DFT results

WC [P-6m2], interstitial P, another low site, P next to 3 C, 1.68 Å from the nearest ideal C site / r2SCAN meta-GGA / partial charge on phosphorus from Bader analysis: 0.67 e / P Bader volume: 7.8 Å^3
zinc blende GaP [F-43m], substitutional Mg impurity at the Ga site, charge -1, atom: P with 3 Ga at 2.32 to 2.33 Å and 1 Mg at 2.46 Å, 2.5 Å from the defect / r2SCAN meta-GGA / ground-state Bader charge of P: -1.04 e / Bader charge difference Δq of P (defective minus pristine crystal): -0.24 e
Pt [Fm-3m], P on Pt's site at the top of the slip by 1/6[11-2] on (111) / r2SCAN meta-GGA / phosphorus Bader net charge at the nearest site to the fault plane: 0.46 e / dNN(P), site closest to fault plane: 2.285 Å / QTAIM charge of P at a site remote from the fault: 0.41 e / distance between P and its closest neighboring atom, far from the fault: 2.288 Å / relaxation volume at a bulk-like site far from the fault plane: 1.2 Å^3
Ni3Al [Pm-3m], migration of the P interstitial, kick-out path (P onto the Ni site, Ni ejected), highest saddle for diffusion in 3D, P bonded to 5 Ni and 2 Al, with off-lattice host Ni / r2SCAN meta-GGA (remark: run without spin, though r2SCAN would give the crystal moments) / partial charge on phosphorus from Bader analysis: -0.68 e / P Bader volume: 13.6 Å^3
P substituted at the Ta position in non-crystalline Ru50Ta50, averaged over sites / r2SCAN meta-GGA (remark: a learned potential made the glass) / atoms-in-molecules (AIM) charge on P: -0.73 e / Bader volume of P: 16.1 Å^3 / on-site magnetic moment of P: 0 μB / nearest-neighbour distance from P: 2.36 Å
Si [Fd-3m], cleavage through a sheet of P on Si sites in the (111) plane, Γ_P = 3.9 nm⁻² (1 per 2 primitive 2D cells), cell charge q = 0, cleavage between atomic planes spaced by 2.36 Å, pre-cleavage state with P in the host / r2SCAN meta-GGA / partial charge on phosphorus from Bader analysis: -1.46 e / closest P-Si contact: 2.312 Å
4H-SiC [P63mc], C on Si's site next to P on Si's site, 4H polytype, charge -1, on the Si site with 4 C at 1.88 to 1.89 Å, atom: P with 4 C at 1.70 to 1.84 Å, part of the defect / r2SCAN meta-GGA / ground-state Bader charge of P: 2.44 e
ZrSi2 [Cmcm], P migration by the interstitial mechanism, at rest P takes a site of Si and pushes that atom out, at the highest saddle for diffusion within the (010) plane, P next to 4 Si and 4 Zr, host Si displaced off the lattice sites / r2SCAN meta-GGA / partial charge on phosphorus from Bader analysis: -1.08 e / P Bader volume: 19.6 Å^3